Computed values

| crystal | symmetry | theory | relative energy E_rel (reference: P63/m structure) [meV per atom] |
|---|---|---|---|
| willemite-II Si3N4 | I-43d | DFT (r2SCAN) | 99.57 |